Simulation summary

* gaseous TaCl3: ωB97M(2)//PBE0-D3(BJ) (remark: a ground state's spin is unsure) energy of the triplet relative to the broken-symmetry singlet 6.5 kJ/mol
* gaseous WO2: ωB97M-V//PBE0-D3(BJ) (remark: spin-contaminated) energy of the triplet relative to the broken-symmetry singlet 20.7 kJ/mol